DFT results

Compound; Symmetry; System; Functional; Remark; Result
a-In–Ga–Zn–O with cation ratio In:Ga:Zn = 1:3:6; -; "O atom (bonded to 1 Ga and 2 Zn; 4.00 Å from the defect) at interstitial H (charge +1; as a hydroxyl; nearest metals Zn at 2.4 Å, Zn at 2.4 Å, Zn at 2.5 Å, Ga at 2.6 Å and Zn at 2.6 Å)"; HSE06 on r²SCAN geometries; "such values missed their lab check; a learned potential made the glass"; quadrupole coupling C_Q of ¹⁷O 3.41 MHz
a-CaMgSi2O6; -; reaction Ca-O + H2 → Ca-H + H-O of one molecule with one Ca-O bond, typical site, 2.47 Å Ca–O bond between the attacked Ca (bonded to 5 O) and the leaving O (bonded to 1 Si, 2 Mg and 1 Ca, at 92°, 97° and 117° to the bond); PBE0-D3(BJ) on r²SCAN+rVV10 geometries; "barely checked against measurements; a learned potential made the glass; other bonds change too; probably about 0.2 eV too low, to judge by coupled cluster on molecules; the search is unsure in glasses with a metal"; activation barrier (from the molecule's lowest state beside the bond) 2.66 eV
ferroelectric Pca2_1 ZrO2(111) film sandwiched between Ru(0001) electrodes under short-circuit conditions; -; 6 cation planes thick, hcp Ru strained to fit the film, abrupt single-domain model, polarization counted from cubic fluorite, with 1 O removed for each outermost cation at its top interface, polarized away from the top interface; RPBE on r²SCAN+rVV10 geometries; "not checked against measurements; includes any change in the interface's reconstruction"; energy change from the stoichiometric interface (relative to O2 at 0 K, uncorrected) 3.33 eV per O removed
Al3Zr; I4/mmm; interstitial C next to a vacancy of Al, vacancy on the 4d Al site, in a hole beside the vacant site, D023 structure; r²SCAN + defect scattering theory; not checked against measurements; "residual resistivity in the dilute limit (averaged over directions) 26.8 μΩ cm per at.%; residual resistivity in the dilute limit (along a) 21.5 μΩ cm per at.%; residual resistivity in the dilute limit (along c) 37.5 μΩ cm per at.%"
single H2S molecule on free-standing monolayer hexagonal BN with a four-ring, pyrene-like nanopore of 16 missing atoms, rimmed by 10 atoms each with one H; -; weakly bound in the physisorption well above the upper face, relaxed defect asymmetric between its faces; HSE06-D3(BJ) on r²SCAN+rVV10 geometries; -; calculated gap between the filled and empty levels at Γ (in a periodic sheet of 122 atoms) 5.70 eV
an extra Nb atom in amorphous TaN; -; relaxed from the largest voids, mean over sites; RPBE on r²SCAN geometries; "not checked against measurements; a learned potential made the glass; an estimate, as the glass settled further at some sites"; solution energy (against bulk Nb) 0.49 eV
Cu at the coincidence interface of Mo(110) with N-terminated wurtzite AlN(000-1); -; one solute atom per 0.84 nm², matched at 6:5 surface cells, rotated by 19.5°, AlN strained by 1.4% and -0.6%; PBEsol; "the same calculation in r2SCAN missed its lab check; an idealized interface, with no sites tried inside the AlN"; Rice-Wang change in the work of separation per solute atom (negative if embrittling) (solute on the Mo fracture surface) -0.03 eV
nickel monoaluminide (NiAl); Pm-3m; vacancy-mediated Sb diffusion, solute Sb substituted for Ni plus an Ni vacancy as the starting pair, whose minimum-energy configuration has Sb on the Al site, rich conditions bounded by the pure elements or by vacancies forming spontaneously, ignoring competing phases; RPBE on r²SCAN geometries; "the same calculation in r2SCAN missed its lab check; may not be converged with the cell's size; an upper bound; diffusion in real samples may be far faster"; "activation energy of diffusion with equilibrium vacancies (Ni-rich) 2.71 eV; activation energy of diffusion with equilibrium vacancies (Al-rich) 1.67 eV"
gas-phase protolysis Rh(hfac)(CO)2 + (CH3)3CNH2 → Rh((CH3)3CNH)(CO)2 + Hhfac; -; Hhfac: hexafluoroacetylacetone (enol), hfac: hexafluoroacetylacetonate; collision-limit rate theory on r²SCAN-D4//ωB97X-D3(BJ); "the same calculation in ωB97M-V missed its lab check on rates; no saddle was found, and the real rate may be far lower"; "log10 of an upper bound on the rate constant in cm³ molecule⁻¹ s⁻¹ (100 °C, high-pressure limit) -28.0; log10 of an upper bound on the rate constant in cm³ molecule⁻¹ s⁻¹ (200 °C, high-pressure limit) -23.8; log10 of an upper bound on the rate constant in cm³ molecule⁻¹ s⁻¹ (300 °C, high-pressure limit) -21.1; log10 of an upper bound on the rate constant in cm³ molecule⁻¹ s⁻¹ (400 °C, high-pressure limit) -19.2"
CO2-adsorbed hydroxylated bixbyite In2O3 (111) surface, 3.4 bridging OH groups/nm²; -; molecularly adsorbed at 0.56 per nm²; r²SCAN+rVV10; a bond of the surface opens; "deformation energy of the surface 1.79 eV; deformation energy of the adsorbate 2.31 eV; interaction energy of the deformed adsorbate and surface -5.11 eV; nonlocal dispersion term of the adsorption energy -0.23 eV; zero-point energy change on adsorption 0.07 eV; highest harmonic wavenumber of the adsorbate 1680 cm-1"
amorphous Si3N4 with 4.3 NH2 and 4.3 NH per nm²; -; band of the bend of NH bonded to two Si (one mode per cell) at the reacting site before the step N-H* + SiMe3(NMe2) → N-SiMe3* + HNMe2, 1.2 nm² cell; r²SCAN+rVV10; "not checked against measurements; one small patch, and a learned potential made the glass"; infrared intensity (per cell, field normal to the surface) 1.5 km/mol
rutile titanium dioxide; P4_2/mnm; substitutional Pt on the Ti site (Pt_Ti), net magnetization 1 μB (q = -1), 0 μB (q = -2); HISS; "the spin is unsure; a lower electronic state was found; depends on the cell's size; such barriers missed their lab check, and real ones can be far lower"; "classical capture barrier from the configuration-coordinate curves (electron capture at charge -1) 0.03 eV; Marcus capture barrier (electron capture at charge -1) 0.04 eV"
perovskite-type SrTiO3 in which barium replaces 4 of the strontium atoms in 8 formula units; -; one quasi-random cell, (111) film at 0% biaxial strain, space group Cc, pseudocubic axes a ≤ b ≤ c; r²SCAN+rVV10; "this method missed its lab check; for one orientation of the dopants; the cell is polar, so this may be a frozen ferroelectric's response; r2SCAN+rVV10 missed a lab check of how strain shifts anatase's soft mode; omits the quantum motion that keeps real SrTiO3 non-polar"; "soft-mode frequency along a 101 cm-1; soft-mode frequency along b 140 cm-1; soft-mode frequency along c 140 cm-1; soft-mode share of the ionic permittivity along a 0.23; soft-mode share of the ionic permittivity along b 0.11; soft-mode share of the ionic permittivity along c 0.11"
gas-phase protolysis InCp + CH3C(O)OH → In(CH3C(O)O) + CpH; -; -; ωB97M-V//ωB97X-D3(BJ); -; "Eckart tunneling factor at the highest transition state (100 °C) 4.7; Eckart tunneling factor at the highest transition state (200 °C) 2.5; Eckart tunneling factor at the highest transition state (300 °C) 1.9; Eckart tunneling factor at the highest transition state (400 °C) 1.6"
reaction Ni(iPr-dad)2* → Ni(CH3CH(CH3)NCHCHNC(CH3)CH3)(iPr-dad)* + H* on Ni/Si-terminated NiSi(111) precovered with 3.9 I per nm²; -; 1.54 nm² cell, iPr-dad: 1,4-diisopropyl-1,4-diazabutadiene; optB88-vdW//rev-vdW-DF2; "the same calculation in rev-vdW-DF2 missed its lab check on clean surfaces' barriers; it binds differently on the clean surface"; energy of the transition state less that on the clean surface, both relative to the gas 0.60 eV
amorphous InGaZnO4 of low density (5.53 g/cm³); -; "Ga atom (bonded to 4 O; 3.80 Å from the defect) at interstitial H (charge +1; as a hydroxyl; nearest metals In at 2.5 Å, In at 2.6 Å, Ga at 2.9 Å, In at 3.2 Å and In at 3.5 Å)"; HSE06 on r²SCAN geometries; "such values missed their lab check; a learned potential made the glass; the sign means little, as η is near 1"; quadrupole coupling C_Q of ⁷¹Ga -9.4 MHz
gallium nitride (GaN); -; Mn-B pair (Mn_Ga–B_Ga), charge +1, spin 3/2, about C1 symmetry, nucleus: B with 4 N at 1.65 to 1.67 Å, part of the defect, 3.15 Å from the atom with the most spin; r²SCAN on HSE06 geometries; -; "quadrupole coupling eQVzz/h of ¹¹B 0.18 MHz; net spin on the atom (in its Voronoi cell) 0.018 electrons"
dimolybdenum carbide (Mo2C); Pbcn; Re in an interstitial position (Re_i); optB86b-vdW on r²SCAN geometries; "not checked against measurements; it pushes an atom of Mo off its site"; solution energy (against bulk Re) 5.95 eV
(Sr, Ge)-codoped w-AlN with Sr on 12.5% and Ge on 12.5% of cation sites; -; zero external stress, single Al36Sr6Ge6N48 SQS cell, lowest-lying free (unconstrained) switching path found, 48-f.u. cell; PBEsol; not checked against measurements; switching barrier 65.0 meV per formula unit
a-In–Ga–Zn–O with cation ratio In:Ga:Zn = 2:3:1; -; "O atom (bonded to 2 Ga and 1 Zn; to 2 In and 1 Ga without the defect; 1.74 Å from the defect) at an O vacancy holding one H (charge +1; as H on metal; the missing O was bonded to 2 Ga and 1 Zn; nearest metals Ga at 1.7 Å, Ga at 1.7 Å, Zn at 2.6 Å, Ga at 3.5 Å and Zn at 3.5 Å)"; r2SCAN; "such values missed their lab check; a learned potential made the glass; includes a lasting rearrangement of the glass"; "quadrupole coupling C_Q of ¹⁷O 4.69 MHz; field-gradient asymmetry η 0.52"
interstitial H in amorphous In-Sn oxide (In:Sn = 5:1); -; -; HSE06 (relaxed in HSE06); "a learned potential made the glass; probably too shallow; leaves out levels buried in the valence band"; standard deviation over sites of the filled Kohn-Sham level of H (charge -1) 0.21 eV
wurtzite ZnO; P63mc; Ga on Zn's site next to N on O's site, in its lowest form at each charge; r2SCAN; not checked against measurements; "lowest principal value of the elastic dipole (positive if it expands the crystal) (charge 0) -0.3 eV; middle principal value of the elastic dipole (positive if it expands the crystal) (charge 0) -0.3 eV; highest principal value of the elastic dipole (positive if it expands the crystal) (charge 0) -0.1 eV"
dimerized Si(100) slab (2×1 reconstruction, one terminal H per dimer atom); -; band of the Si-H stretch of SiH bonded to three Si (5 modes per cell) at the reacting site before the step Si-H* + Hf(MeCp)2Me(OMe) → Si-Hf(MeCp)2(OMe)* + CH4, 1.2 nm² per periodic cell; rev-vdW-DF2; -; harmonic wavenumber (intensity-weighted mean) 2083 cm-1
interstitial H near the interfaces of ZrO2 on an interfacial SiO2 layer on Si(001); -; 1.0 Å inside the amorphous ZrO2 layer from interface 3 (second SiO2/ZrO2 boundary), coordinated by 1 O when q = +1 and by 2 Zr when q = -1; r2SCAN; "one site in one model; shallow levels aren't counted; its depth differs with its charge"; "stable charge with the Fermi level at the VBM of Si 1 e; stable charge with the Fermi level at the CBM of Si -1 e"
β-Ga2O3; C2/m; Rh on Ga's site, on the Ga site with 6 O neighbours at a mean 2.00 Å, net spin 1 μB at charge +1 and 0 μB at charge 0; HISS + one-dimensional multiphonon theory with HSE06 coupling; "the host also self-traps holes; such values missed their lab check badly, and real capture can be far faster"; direct multiphonon capture cross-section at 300 K (hole capture at charge 0) 2.2e-18 cm²
zinc-blende CdTe; F-43m; P on Te's site next to P on Te's site, charge +1, C2v symmetry, atom: one of the defect's two P, with 1 P and 3 Cd as neighbours; r2SCAN; -; "single-atom (Einstein) wavenumber (stiffest axis, with all other atoms held) 345 cm-1; single-atom (Einstein) wavenumber (middle axis, with all other atoms held) 268 cm-1; single-atom (Einstein) wavenumber (softest axis, with all other atoms held) 190 cm-1"
interstitial H in a non-crystalline In-Ga-Sn mixed oxide (In:Ga:Sn = 4:1:1 by moles of metal); -; sample #3 (155 atoms), Fermi level at the CBM, relative to ½H2; HSE06; "a learned potential made the glass; not checked against measurements; includes a lasting rearrangement of the glass"; formation energy at the most stable site (charge -1, as a hydroxyl beside two trapped electrons) -0.18 eV
a-InGaO (In:Ga = 3:1); -; "O atom (bonded to 4 In; 2.87 Å from the defect) at interstitial H (charge +1; as a hydroxyl; nearest metals In at 2.6 Å, In at 2.6 Å, In at 2.6 Å, In at 2.8 Å and In at 3.2 Å)"; r2SCAN; "such values missed their lab check; a learned potential made the glass; includes a lasting rearrangement of the glass"; "quadrupole coupling C_Q of ¹⁷O -2.82 MHz; field-gradient asymmetry η 0.37"
SiHI* → SiH* + I* on Co/Si-terminated CoSi2(110); -; -; rev-vdW-DF2; not checked against measurements; reaction energy (each species adsorbed separately) -0.66 eV
amorphous In-Zn oxide (In:Zn = 1:3); -; "In atom (bonded to 6 O; 3.99 Å from the defect) at an O vacancy holding one H (charge -1; as H on metal; the missing O was bonded to 3 In and 1 Zn; nearest metals In at 1.6 Å, In at 2.0 Å, Zn at 2.3 Å, In at 2.7 Å and In at 3.6 Å)"; r2SCAN; "such values missed their lab check, which had only other elements; a learned potential made the glass; it may ionize in a larger cell; metals trap two of the electrons, and in HSE06 such forms are almost never as stable as charge +1"; "quadrupole coupling C_Q of ¹¹⁵In -195 MHz; field-gradient asymmetry η 0.62"
gallium phosphide (GaP); F-43m; magnesium replacing gallium at the phosphorus core of the Lomer edge dislocation, Burgers vector 1/2⟨110⟩, line along ⟨110⟩, glide plane (001), core structure: 5/7 ring, one defect per 15.4 Å of line; HSE06 on r²SCAN geometries; "not checked against measurements; the crystal between the cell's cores is strongly sheared"; "most stable charge state (at the core, Fermi level at mid-gap) -1 e; most stable charge state (in the bulk, Fermi level at mid-gap) -1 e"
rupture of the silicon–carbon bond of the low-k organosilicate model compound Si(OH)F2-CH3 by the combined action of HF and H3O⁺ in an aqueous medium; -; 1 M pre-complexed etchant, +3 explicit H2O, associative route; B3LYP-D4/C-PCM; this method missed its lab check; Gibbs energy rise at 25 °C (between the two points that set ωB97M-V's barrier) 163.7 kJ/mol